Task: estimate the ωB97M-V without VV10//ωB97X-D3(BJ) result for gaseous SnF3 (name: tin trifluoride) (remark: not checked against measurements).
Answer: static isotropic electronic polarizability α_iso 5.48 Å3

Task: estimate the ωB97M-V without VV10//ωB97X-D3(BJ) result for gaseous CoF (name: cobalt monofluoride) (remark: not checked against measurements; a ground state's spin is unsure; spin-contaminated).
Answer: static isotropic electronic polarizability α_iso 6.28 Å3

Q: What does ωB97M-V without VV10//ωB97X-D3(BJ) give for gaseous SiH(NMe2) (name: (dimethylamido)hydridosilicon) (remark: not checked against measurements)?
A: The static isotropic electronic polarizability α_iso is 10.3 Å3.

Task: estimate the ωB97M-V without VV10//ωB97X-D3(BJ) result for gaseous Ti(GeH3)Cl3 (name: trichloro(germyl)titanium) (remark: not checked against measurements).
Answer: static isotropic electronic polarizability α_iso 17.3 Å3

Task: estimate the ωB97M-V without VV10//ωB97X-D3(BJ) result for gaseous WOCl4(NHMe2) (name: tetrachloro(dimethylamine)oxotungsten) (remark: not checked against measurements).
Answer: static isotropic electronic polarizability α_iso 20.8 Å3

Q: What does ωB97M-V without VV10//ωB97X-D3(BJ) give for gaseous Fe(CO)3(SMe2) (name: tricarbonyl(dimethyl sulfide)iron) (remark: not checked against measurements; a ground state's spin is unsure)?
A: The static isotropic electronic polarizability α_iso is 19.1 Å3.

Task: estimate the ωB97M-V without VV10//ωB97X-D3(BJ) result for gaseous TaCl4I (name: tetrachloroiodotantalum) (remark: not checked against measurements).
Answer: static isotropic electronic polarizability α_iso 20.4 Å3

Task: estimate the ωB97M-V without VV10//ωB97X-D3(BJ) result for gaseous NbF4Cl (name: chlorotetrafluoroniobium) (remark: not checked against measurements).
Answer: static isotropic electronic polarizability α_iso 8.26 Å3

Q: What does ωB97M-V without VV10//ωB97X-D3(BJ) give for gaseous SnH2(CO) (name: carbonyldihydridotin) (remark: not checked against measurements)?
A: The static isotropic electronic polarizability α_iso is 9.87 Å3.

Task: estimate the ωB97M-V without VV10//ωB97X-D3(BJ) result for gaseous ZrCl3(acac) (name: (acetylacetonato)trichlorozirconium) (remark: not checked against measurements).
Answer: static isotropic electronic polarizability α_iso 23.0 Å3

Q: What does ωB97M-V without VV10//ωB97X-D3(BJ) give for gaseous GaMe2(iBu) (name: isobutyldimethylgallium) (remark: not checked against measurements)?
A: The static isotropic electronic polarizability α_iso is 15.8 Å3.

Task: estimate the ωB97M-V without VV10//ωB97X-D3(BJ) result for gaseous GePhCl3 (name: trichloro(phenyl)germane) (remark: not checked against measurements).
Answer: static isotropic electronic polarizability α_iso 20.8 Å3

Task: estimate the ωB97M-V without VV10//ωB97X-D3(BJ) result for gaseous MoO(acac) (name: (acetylacetonato)oxomolybdenum) (remark: not checked against measurements; a ground state's spin is unsure).
Answer: static isotropic electronic polarizability α_iso 17.9 Å3

Q: What does ωB97M-V without VV10//ωB97X-D3(BJ) give for gaseous SnCl3(OAc) (name: (acetato)trichlorotin) (remark: not checked against measurements)?
A: The static isotropic electronic polarizability α_iso is 16.0 Å3.

Q: What does ωB97M-V without VV10//ωB97X-D3(BJ) give for gaseous B(CO) (name: carbonylboron) (remark: not checked against measurements)?
A: The static isotropic electronic polarizability α_iso is 4.56 Å3.

Q: What does ωB97M-V without VV10//ωB97X-D3(BJ) give for gaseous PdCl (name: palladium monochloride) (remark: not checked against measurements)?
A: The static isotropic electronic polarizability α_iso is 6.22 Å3.

Task: estimate the ωB97M-V without VV10//ωB97X-D3(BJ) result for gaseous GaH(NMe3) (name: hydrido(trimethylamine)gallium) (remark: not checked against measurements).
Answer: static isotropic electronic polarizability α_iso 14.0 Å3

Task: estimate the ωB97M-V without VV10//ωB97X-D3(BJ) result for gaseous Nb(NtBu)(OH) (name: (tert-butylimido)(hydroxo)niobium) (remark: not checked against measurements; a ground state's spin is unsure).
Answer: static isotropic electronic polarizability α_iso 19.3 Å3

Task: estimate the ωB97M-V without VV10//ωB97X-D3(BJ) result for gaseous Hf(OEt)3 (name: triethoxohafnium) (remark: not checked against measurements).
Answer: static isotropic electronic polarizability α_iso 21.5 Å3

Task: estimate the ωB97M-V without VV10//ωB97X-D3(BJ) result for gaseous YI (name: yttrium monoiodide) (remark: not checked against measurements).
Answer: static isotropic electronic polarizability α_iso 22.4 Å3

Task: estimate the ωB97M-V without VV10//ωB97X-D3(BJ) result for gaseous InMe2(SH) (name: dimethyl(sulfanyl)indium) (remark: not checked against measurements).
Answer: static isotropic electronic polarizability α_iso 13.0 Å3

Task: estimate the ωB97M-V without VV10//ωB97X-D3(BJ) result for gaseous In(CH2SiMe3)Cl2 (name: dichloro(trimethylsilylmethyl)indium) (remark: not checked against measurements).
Answer: static isotropic electronic polarizability α_iso 20.6 Å3

Q: What does ωB97M-V without VV10//ωB97X-D3(BJ) give for gaseous SrMe2 (name: dimethylstrontium) (remark: not checked against measurements)?
A: The static isotropic electronic polarizability α_iso is 11.0 Å3.

Task: estimate the ωB97M-V without VV10//ωB97X-D3(BJ) result for gaseous Ge(GeH3)Cl3 (name: trichloro(germyl)germane) (remark: not checked against measurements).
Answer: static isotropic electronic polarizability α_iso 15.9 Å3